DFT results

Task: estimate the r²SCAN ΔSCF on r²SCAN+rVV10 geometries result for a surface Zn atom (bonded to 3 O; 1.5 Å below the adsorbate-free surface's top heavy atom) beside reacted AlMe3 (split into C2H6Al (on O) and CH3 (on Zn)) on hydroxylated wurtzite ZnO(0001) surface with 5.6 OH per nm² in bridge sites (areal coverage of 0.92 per square nanometer) (remark: its lab check passed, but had no case like this; the slab has an unscreened polarization field; the slab's own field lowers the top's lines by roughly 0.2 eV against the substrate's; its calibration, in a metal, may not carry over; other products may be lower).
Answer: core-level Zn 2p3/2 binding energy (from the vacuum level of the adsorbate-free surface, calibrated to one measured line) 1024.71 eV

Task: estimate the r²SCAN ΔSCF on r²SCAN+rVV10 geometries result for a Zn atom (bonded to 2 C, and to Ge of the surface) of intact adsorbed ZnEt2 on Si$_{0.5}$Ge$_{0.5}$(100)-p(2×2) (clean, asymmetric-dimer model) (areal coverage of 0.82 per square nanometer) (remark: its lab check passed, but had no case like this; one random arrangement of the alloy; its calibration, in a metal, may not carry over; at best metastable, as a reacted form is lower).
Answer: core-level Zn 2p3/2 binding energy (from the vacuum level of the adsorbate-free surface, calibrated to one measured line) 1026.28 eV